Calculations on a Zn atom (bonded to 4 O; 3.14 Å from the defect) at interstitial H (charge -1; as a hydroxyl; nearest metals Zn at 2.6 Å, In at 2.7 Å, Ga at 2.8 Å, In at 2.9 Å and In at 2.9 Å) in amorphous In-Ga-Zn oxide (In:Ga:Zn = 5:1:6) with r²SCAN (remark: not checked against measurements; a learned potential made the glass; it may ionize in a larger cell; metals trap two of the electrons, and in HSE06 such forms are almost never as stable as charge +1; without the cell's charged background, about 0.2 eV higher per unit of positive charge; with the core hole its sign may differ) yield an initial-state Zn 1s binding-energy shift (relative to its element's mean in the defect-free film) of 0.05 eV and an initial-state Zn 1s binding-energy shift (relative to the same atom without the defect) of 0.14 eV.
With HSE06, we obtain for substitutional sulfur on the oxygen site paired with a vacancy on the zinc sublattice (SO–VZn) in B4 ZnO (charge +1, spin 1/2, about C1 symmetry, nucleus: O with 3 Zn at 1.94 to 1.96 Å, 2.44 Å from the atom with the most spin) a net p spin on the atom (in its PAW sphere) of 0.243 electrons.
Calculations on the isolated Bi adatom on Au(111) at an A step (square microfacet) with transition-state theory on PBEsol with r2SCAN+rVV10's prefactor (remark: the same calculation in r2SCAN+rVV10 missed its lab check on barriers; the prefactor is assumed, and may be tenfold off; only a scale, as the barrier is under 3 kT) yield a rate per path of descending the step by exchange (100 °C) of 9.9e+10 s⁻¹, a rate per path of descending the step by exchange (250 °C) of 2.2e+11 s⁻¹ and a rate per path of descending the step by exchange (400 °C) of 3.5e+11 s⁻¹.
Calculations on solid Re(C8H7)(CO)3 (C8H7 has SMILES C1=Cc2ccc[c-]2C1) (molecular crystal in the P-1 structure, primitive cell of 2 formula units) with rev-vdW-DF2 (remark: this method missed its lab check on differences between like compounds; this functional's sublimation energies depend on the pseudopotentials) yield a static sublimation energy (no vibrations) of 104.6 kJ/mol, a sublimation enthalpy at 298 K of 99.0 kJ/mol, an energy to separate the crystal into unrelaxed molecules of 107.3 kJ/mol and an energy change of a free molecule on relaxing from its shape in the crystal of -2.7 kJ/mol.
Calculations on an N atom (bonded to 2 C and Sn; one of 3 alike) of intact adsorbed Sn(NMe2)4 on α-cristobalite SiO2(101) with 4.9 F per nm² (coverage 0.61 per nm²) with PBEsol ΔSCF on r2SCAN+rVV10 geometries (remark: not checked against measurements) yield a core-level N 1s binding-energy shift (relative to N bonded to 2 C and Sn in gaseous Sn(NMe2)4) of 0.74 eV.
Calculations on In on Hf's site next to Nb on Hf's site in monoclinic HfO2 [P21/c] (net spin 1 μB at charge +1 and 0 μB at charge 0) with HISS (remark: the host itself traps this carrier about as well; this method missed its lab check) yield a transition level above valence band (+1/0) of 0.93 eV and a transition level below conduction band (+1/0) of 5.65 eV.
Calculations on GaF3 + SiHCl → Ga(SiHClF)F2 (insertion, gas phase) with ωB97X-D3(BJ) yield a Hirshfeld charge on the Ga in the product of 0.58 e and a Hirshfeld charge on the Si in the product of 0.35 e.
Calculations on the etch step (*Si)GeH2Cl + H2O(g) → *SiH + GeH2Cl(OH)(g) (H2O breaking the last Ge-Si back bond) on Si(111), with one H on each top Si atom (1.15 nm² cell) with r2SCAN+rVV10 yield a length of the new Si-H bond in the product of 1.50 Å.
With RPBE//r2SCAN+rVV10, we obtain for the etch step (*Ge)2(*GeI)GeI + HI(g) → (*Ge)2GeI2 + *GeHI (HI breaking the Ge-Ge dimer bond) on Ge(100)-2×1 with the dangling bond of every dimer atom saturated by one I (simulation box with 1.28 nm² in-plane area) (remark: not checked against measurements) an adsorption energy before reaction (negative if bound) of 0.04 eV and a reaction energy (from the separated reactants to the product) of 2.11 eV.
With HSE06, we obtain for substitutional titanium on the gallium site paired with a vacancy on the oxygen sublattice (TiGa–VO) in β-Ga2O3 (CN(Ga site) = 6 O at 2.00 Å on average, CN(O site) = 3 Ga at 1.87 Å on average, total moment 1 μ_B in the +2 charge state and 0 μ_B in the +1 charge state, using the metastable structure of the +2 charge state) (remark: one charge is never the lowest (negative U); the pair isn't bound at some charges; the host also self-traps holes; such energies were too low in their lab check) a vertical emission energy if radiative (hole capture at charge +1) of 0.38 eV and a vertical photoionization energy (hole release from charge +2) of 3.05 eV.
Calculations on an O atom (neighbours Ga at 1.88 Å (which has 4 O), Ga at 1.94 Å (3 O), Ga at 1.94 Å (5 O), Zn at 2.47 Å (5 O); 2.66 Å from the defect) at interstitial H (charge -1; as H on metal; nearest metals Ga at 1.5 Å, Zn at 2.1 Å, Ga at 2.5 Å, Ga at 2.8 Å and Ga at 2.9 Å) in non-crystalline Ga-Zn oxide of metal composition Ga:Zn = 5:1 with r²SCAN (remark: such values missed their lab check; a learned potential made the glass; usually not the lowest form at this charge) yield a quadrupole coupling C_Q of ¹⁷O of 3.90 MHz and a field-gradient asymmetry η of 0.27.
Calculations on gold diffusing by the vacancy mechanism in Ti2CN [No. 141] (ordered compound, not a random alloy, X_Ti–V_Ti pair (X = migrating atom)) with r²SCAN (remark: not checked against measurements; the host rearranges differently round the pair and the lone vacancy) yield a solute-vacancy binding energy (positive if they attract) of 0.50 eV.